Calculations on Sc2Pd2Zn (Immm, orthorhombic) with r²SCAN yield an Im ε_inter at ħω = 3 eV of 10 and an Im ε_inter at ħω = 5 eV of 9.5.
Calculations on C14H12CdO8S (P2/c, monoclinic) with r2SCAN+rVV10 shifted to the HSE06 gap yield a refractive index extrapolated to infinite wavelength of 1.78, a high-frequency dielectric constant of 3.15, a n(589 nm) of 1.82, an optical anisotropy Δn in the long-wavelength limit of 0.134, a Δn at 589 nm of 0.145 and an Abbe number of 21.